crystal, case, functional, remark, thermochemical reaction threshold ΔE(0 K) [eV]
gas-phase ion-pair formation e⁻ + Nb(NtBu)(OH)2 → Nb(OH)2⁻ + NtBu⁺ (rearranged) + e⁻, -, ωB97M-V//ωB97X-D3(BJ), not checked against measurements, 10.58
gas-phase dissociative ionization e⁻ + SnCl3(StBu) → SnCl2(StBu)⁺ + Cl + 2 e⁻, -, r²SCAN-D4//ωB97X-D3(BJ), not checked against measurements, 11.13
gas-phase ion-pair formation e⁻ + ZnMe(OAc) → ZnMe⁺ + OAc⁻ + e⁻, -, B2GP-PLYP-D3(BJ)//ωB97X-D3(BJ), not checked against measurements, 8.58
the gas-phase dissociative electron attachment e⁻ + HfCl3(OMe) → HfCl2(OMe)⁻ + Cl, -, B2GP-PLYP-D3(BJ)//ωB97X-D3(BJ), not checked against measurements, 4.37
gas-phase dissociative ionization e⁻ + CNMe → CN + CH3⁺ + 2 e⁻, parent molecule: methyl isocyanide, r²SCAN-D4//ωB97X-D3(BJ), -, 14.16
gas-phase dissociative ionization e⁻ + LaCl2(NHMe) → LaCl(NHMe)⁺ + Cl + 2 e⁻, -, B2GP-PLYP-D3(BJ)//ωB97X-D3(BJ), not checked against measurements, 10.65
"dissociative electron ionisation of an isolated BCl₂(OSiH₃) molecule into BCl₂⁺, neutral SiH₃O and 2 outgoing electrons", -, B2GP-PLYP-D3(BJ)//ωB97X-D3(BJ), not checked against measurements, 13.73
SiH₃⁻ + SiH₂Cl fragmentation channel in DEA to gaseous Si₂H₅Cl, parent molecule: chlorodisilane, PBE0-D3(BJ)//ωB97X-D3(BJ), not checked against measurements, 1.83